Crystal & Space group & Case & Theory & Remark & Surface energy [J/m2] \\
\hline
potassium telluride(111) surface & Fm-3m & 14.3 Å thick & GGA-PBEsol & doubtful: it includes the strain energy of another functional's geometry & 0.15 \\
ordered Cd$_{0.5}$Hg$_{0.5}$Se(11-20) surface & P3m1 & 8.7 Å thick & revPBE & doubtful: it includes the strain energy of another functional's geometry & 0.12 \\
Zr$_{5}$CN$_{4}$(100) surface & C2/m & 4.7 Å thick & WC & doubtful: it includes the strain energy of another functional's geometry & 3.12 \\
cesium lithium chromate(110) surface & F-43m & 8.7 Å thick & GGA-PBE & doubtful & 0.30 \\
magnesium silicon nitride(11-20) surface & P3m1 & 9.3 Å thick & SevenNet-0+D3(BJ) (machine-learned potential) & - & 1.29 \\
EuGeN2 & P3m1 & (11-20) surface, 3.5 Å film & GGA-PBEsol & - & 0.42 \\
B2 FeCo & Pm-3m & (110) surface, 11.9 Å film & GGA-PBEsol & - & 2.62 \\
ordered NiGe$_{0.5}$Si$_{0.5}$(100) surface & Pmn2$_{1}$ & 5.1 Å thick & GGA-PBE & doubtful: it includes the strain energy of another functional's geometry & 1.57 \\
AlGa$_{2}$AsSb$_{2}$(11-20) surface & P3m1 & 8.5 Å thick & SCAN & doubtful: it includes the strain energy of another functional's geometry & 0.59 \\
Sn$_{4}$Pt(001) surface & Ccce & 12.8 Å thick & GGA-PBE & doubtful: it includes the strain energy of another functional's geometry & 0.59 \\
PdTiSi$_{2}$(010) surface & P2$_{1}$/m & 7.1 Å thick & GGA-PBE & - & 1.34 \\
GeSnO4 & Cmmm & (010) surface, 6.6 Å film & GGA-PBE & doubtful: it includes the strain energy of another functional's geometry & 0.79 \\
rock-salt HfN & Fm-3m & (001) surface, 13.6 Å film & revPBE & doubtful: it includes the strain energy of another functional's geometry & 1.37 \\
NbVSe$_{4}$(001) surface & P2$_{1}$/c & 8.6 Å thick & GGA-PBEsol & - & 0.68 \\
Al$_{4}$Ti(001) surface & Immm & 7.0 Å thick & GGA-PBE & - & 1.33 \\
delta-tungsten mononitride(11-20) surface & P-6m2 & 5.7 Å thick & r²SCAN & doubtful: it includes the strain energy of another functional's geometry & 1.88 \\